PBE gives AlBNP (space group P3m1) (+1% biaxial strain in the (0001) plane) a strain energy of 2.909 meV per atom and a mean biaxial stress (tension positive) of 4.059 GPa.

GFN1-xTB (tight binding) gives tungsten disulfide (WS₂) (space group P6₃/mmc) (-1.2% biaxial strain in the (0001) plane) a strain energy of 3.772 meV per atom and a mean biaxial stress (tension positive) of -3.010 GPa.